YAuIn (No. 189), (10-10) slab, 6.6-Å-thick slab
functional: LDA
work function φ: 3.2 eV

FeCoNi4S8 (I-4m2), N substituting for S (next to 1 Co and 3 Ni), 1 in 16
functional: v2-sregTM
mean density of states in a window of roughly ±0.4 eV centred on EF: 0.533 states/eV per atom

ZrWCoSi2 (No. 119)
functional: BEEF-vdW
remark: doubtful: it includes the strain energy of another functional's geometry
formation energy: -0.3 eV/atom

Li2ZnSiSeSTe2 (No. 1)
functional: WC
remark: doubtful
hole conductivity effective mass (directional harmonic mean): 0.811 mₑ

Zn2GeSiN4 (No. 121), P on the N site (P_N), site fraction 1/16
functional: DD-r2SCANH
computed widest band gap in the vicinity of the Fermi level: 2.293 eV
computed energy separation between the highest filled and lowest empty states: 2.293 eV

FePdNi2N (No. 123)
functional: r2SCAN
mean density of states in a window of roughly ±0.4 eV centred on EF: 0.701 states/eV per atom
spin polarization around the Fermi energy: -57.67 %
largest atomic spin magnetic moment: 3.004 Bohr magnetons

BeCdSe2 (Pmc21)
functional: r2SCAN+D3(BJ)
volume: 22 Å³/atom

VRuGa (I4mm), (110) surface, 10.6 Å film
functional: r2SCAN
surface energy: 1.8 J/m²

ScAuAg (No. 107), (110) slab, 5.0-Å-thick slab
functional: r2SCAN
work function φ: 3.9 eV

Cu5Sn (No. 65), (100) slab, 3.8-Å-thick slab
functional: HSE06
mean density of states in a window of roughly ±0.2 eV centred on EF: 0.197 states/eV per atom

CaPtSiGe2 (No. 107), (100) slab, 8.7-Å-thick slab
functional: r2SCAN+SOC
remark: doubtful: it includes the strain energy of another functional's geometry
surface energy: 0.8 J/m²

BaAuBiSe3 (P21/m), (010) surface, 4.2 Å film
functional: HSE06
remark: doubtful: it includes the strain energy of another functional's geometry
surface energy: 0.3 J/m²

ScCr6Ge6 (No. 191), (10-11) slab, 11.5-Å-thick slab
functional: r2SCAN
remark: doubtful: the cells may be in different spin or electronic states, so their differences needn't come from the stated change
mean density of states in a window of roughly ±0.2 eV centred on EF: 0.722 states/eV per atom

LiTaIrAl (F-43m), (110) surface, 19.4 Å film
functional: r2SCAN+SOC
remark: doubtful: it includes the strain energy of another functional's geometry
surface energy: 2.5 J/m²

Sr2PbS3 (C2/c)
functional: HSE06
computed energy gap: 3.3 eV

InGa2Te4 (No. 121), (101) slab, 16.3-Å-thick slab
functional: r2SCAN
work function φ: 5.2 eV

Al6As5Sb (No. 25), Si on the Al site (Si_Al) (site 1 of 4), site fraction 1/12
functional: r2SCAN
unit-cell parameter a: 4.105 Å
b-axis length: 12.19 Å
unit-cell edge length c: 5.708 Å
average distance from the impurity site to the 4 nearest atoms: 2.477 Å
change in cell volume per atom: -0.341 %

Mn3FeB2C2 (No. 6)
functional: r2SCAN
D_calc: 6.421 g/cm³
mean nearest-neighbor separation: 1.915 Å
unit-cell parameter a: 4.181 Å
b-axis length: 2.803 Å
unit-cell edge length c: 5.877 Å
∠(a, c) of the conventional cell: 90.19 deg

Mn2AlO6, slab model of the (10-10) surface, ~8 Å thick, indexed on the ordered crystal's axes
functional: HSE06
remark: doubtful
EA: 6.0 eV

Ir2RhAl8, (001) film, about 11 Å thick (on the ordered crystal's own axes), with Ga for the outermost Al
functional: PBEsol
mean nearest-neighbor separation: 2.528 Å
distance between the outermost atomic planes: 9.570 Å
nearest-neighbour distance from a substitution site to the rest of the slab: 2.509 Å

O1-nickel(IV) oxide
functional: revTPSS
computed widest band gap in the vicinity of the Fermi level: 0.988 eV
computed energy separation between the highest filled and lowest empty states: 0.988 eV

Ca6AuZn5 (No. 12), In on the Zn site (In_Zn) (next to 8 Ca), site fraction 1/15
functional: HSE12s
mean density of states in a window of roughly ±0.4 eV centred on EF: 0.523 states/eV per atom

scandium sesquitelluride (Sc2Te3) (No. 148), (10-10) slab, 8.1-Å-thick slab
functional: vdW-DF3-opt1
ionisation energy: 5.3 eV

Zr3TiSb2As2 (No. 156), neutral Ti antisite on the As site (Ti_As) (next to 3 Ti and 3 Zr), 32 atoms/cell
functional: r2SCAN
mean outward relaxation of the nearest neighbours around the defect: -0.007 Å
greatest distance moved by any host atom: 0.276 Å